Relaxed structures from a DFT study of the aqueous cleavage of the Si-O bond of Si(OH)F2-OH by water (helped by H3PO4); 3 further explicit waters

They can include metastable forms and fragments. Learned potentials proposed many of the starting structures.

The reactants' complex (2 F, 13 H, 10 O, 1 P and 1 Si atoms, singlet), relaxed in B3LYP-D4 in a continuum of water:
27
pbc="F F F"
O 0.95 2.861 0.274
Si -0.402 3.212 -0.509
F -0.218 3.108 -2.097
F -0.7 4.768 -0.279
O -1.688 2.315 -0.134
O -1.728 -0.197 -1.519
O 2.786 -1.153 0.078
P 1.291 -0.74 0.196
O 0.524 -2.032 0.656
O 0.825 -0.383 -1.258
O 1.134 0.397 1.16
O 3.44 -3.019 -1.575
O -1.437 0.827 2.03
O -2.04 -1.577 0.895
H 1.09 1.924 0.609
H -1.685 1.814 0.737
H -1.901 0.708 -1.19
H -2.024 -0.776 -0.783
H 3.018 -1.896 -0.582
H -0.477 -1.927 0.771
H -0.192 -0.303 -1.394
H 3.131 -3.888 -1.271
H 3.017 -2.894 -2.441
H -0.469 0.656 1.933
H -1.569 1.189 2.92
H -2.639 -2.219 1.305
H -2.036 -0.774 1.468

The products' complex (2 F, 13 H, 10 O, 1 P and 1 Si atoms, singlet), relaxed in B3LYP-D4 in a continuum of water:
27
pbc="F F F"
O 0.132 1.473 -2.089
Si -0.985 0.383 -2.463
F -0.95 0.203 -4.051
F -2.466 0.921 -2.165
O 4.694 0.638 -0.105
O -0.771 -1.027 -1.718
O 1.377 -1.265 -0.156
P 1.372 -0.15 0.962
O 0.851 1.15 0.432
O 0.587 -0.676 2.207
O 2.83 -0.12 1.503
O -1.992 -0.538 1.963
O -2.584 -2.038 -0.24
O -1.697 1.986 1.147
H 0.483 1.435 -1.153
H 4.483 1.492 -0.517
H 0.592 -1.237 -0.775
H -1.517 -1.47 -1.165
H -0.773 1.792 0.864
H 4.794 0.021 -0.849
H -0.43 -0.655 2.143
H -2.503 -0.628 2.782
H -2.056 0.42 1.688
H -2.427 -2.977 -0.053
H -2.435 -1.565 0.617
H 3.553 0.184 0.848
H -2.163 2.25 0.34

An intermediate (2 F, 13 H, 10 O, 1 P and 1 Si atoms, singlet), relaxed in B3LYP-D4 in a continuum of water:
27
pbc="F F F"
O 0.649 -1.383 -0.848
Si 1.337 -1.421 0.681
F 2.874 -0.914 0.838
F 1.829 -3.018 0.534
O 0.388 -1.703 2.012
O 0.892 0.376 0.873
O -1.994 -0.816 -1.239
P -2.39 0.679 -0.901
O -3.856 0.849 -0.935
O -1.718 0.997 0.5
O -1.648 1.628 -1.897
O 2.356 2.166 -0.375
O 0.785 0.996 -2.385
O -2.093 -0.556 2.481
H 0.766 -2.203 -1.354
H 0.348 -2.633 2.283
H 1.487 1.056 0.429
H -0.047 0.658 0.713
H -1.034 -1.039 -1.105
H -2.781 -1.227 2.348
H -0.658 1.41 -2.091
H 3.316 2.023 -0.374
H 2.227 3.08 -0.073
H 1.379 1.534 -1.819
H 0.819 0.107 -1.97
H -1.236 -1.036 2.388
H -1.998 0.39 1.286

An intermediate (2 F, 13 H, 10 O, 1 P and 1 Si atoms, singlet), relaxed in B3LYP-D4 in a continuum of water:
27
pbc="F F F"
O -1.56 2.838 0.353
Si -1.758 1.361 -0.417
F -1.011 0.624 0.948
F -2.443 2.098 -1.801
O -3.088 0.395 -0.177
O 1.929 1.592 -0.396
O 2.433 -0.713 0.6
P 1.356 -1.726 0.393
O 0.204 -1.638 1.471
O 0.667 -1.614 -1.021
O 1.906 -3.17 0.492
O 0.987 3.198 1.324
O -0.444 0.797 -1.354
O 0.281 -5.131 0.23
H -1.88 3.597 -0.158
H -3.794 0.53 -0.825
H 1.637 2.27 0.339
H 1.079 1.358 -0.875
H 2.207 0.712 0.052
H -0.341 -0.812 1.381
H 0.224 -0.733 -1.203
H 0.035 3.174 1.049
H 1.274 4.117 1.202
H -0.526 1.007 -2.298
H -0.409 -5.109 0.914
H 1.236 -3.942 0.386
H -0.202 -5.079 -0.611

An intermediate (2 F, 13 H, 10 O, 1 P and 1 Si atoms, singlet), relaxed in B3LYP-D4 in a continuum of water:
27
pbc="F F F"
O -1.914 -0.619 -0.989
Si -0.729 -1.126 -2.041
F -1.627 -2.439 -2.601
F -0.73 -0.451 -3.524
O 0.315 0.296 -1.525
O 0.53 -2.106 -1.539
O 1.735 -2.193 0.826
P 1.57 -0.865 1.653
O 1.627 0.336 0.76
O 0.29 -0.936 2.524
O 2.707 -0.943 2.742
O -1.655 0.328 1.583
O -0.661 2.683 -1.475
O -0.023 2.523 1.168
H -2.725 -1.15 -1.011
H -0.105 1.223 -1.583
H 1.305 -2.167 -0.083
H 0.39 -3.046 -1.731
H 0.703 1.859 1.123
H 0.828 0.273 -0.662
H -0.552 -0.424 2.135
H -1.261 1.227 1.498
H -1.766 0.014 0.652
H -0.506 2.808 -0.506
H -1.625 2.699 -1.586
H 3.614 -1.008 2.392
H 0.263 3.203 1.798
